First-principles data

HSE06 on r2SCAN geometries gives an O atom (bonded to 3 In; 1.81 Å from the defect) at interstitial H (charge +1; as a hydroxyl; nearest metals Ga at 2.4 Å, In at 2.5 Å, In at 2.7 Å, In at 2.9 Å and In at 3.0 Å) in amorphous InGaZnO4 (remark: such values missed their lab check; a learned potential made the glass) a quadrupole coupling C_Q of ¹⁷O of 4.13 MHz.
r2SCAN+rVV10 gives initially bare wurtzite ZnO(10-10), after adsorbing 6.0 HF per nm² (1.34 nm² cell) (remark: a rebuilt layer, which a real surface needn't reach) a highest occupied level of the slab (relative to vacuum) of -6.76 eV and a lowest unoccupied level of the slab (relative to vacuum) of -5.43 eV.
r2SCAN on HSE06 geometries predicts that As on Hf's site in monoclinic HfO2 (P21/c) (charge 0, spin 1/2, about C1 symmetry, nucleus: O with 1 As at 1.79 Å and 2 Hf at 2.13 to 2.18 Å, 1.79 Å from the atom with the most spin) (remark: this charge is never the stable one; in a test radical the isotropic part was over 25% off the all-electron value) has an isotropic ¹⁷O hyperfine coupling a of -30.8 MHz and an axial ¹⁷O hyperfine coupling b (A∥ = a + 2b) of -15.4 MHz.
r2SCAN+rVV10 gives ferroelectric t-BaTiO₃(001) (P4mm) between (001)-oriented vanadium plates with no voltage across them (16 cation planes thick, ending in TiO2 below and BaO above, bcc V strained to fit the film, abrupt single-domain model, polarized away from the top interface, reached by spontaneous reversal from the opposite polarity, planes counted from the interface that the polarization points away from) (remark: not checked against measurements; the electrode is strained by up to 5.9%) an out-of-plane polar cation-anion offset in cation plane 13 of 0.10 Å, an out-of-plane polar cation-anion offset in cation plane 14 of 0.10 Å, an out-of-plane polar cation-anion offset in cation plane 15 of 0.08 Å and an out-of-plane polar cation-anion offset in cation plane 16 of 0.01 Å.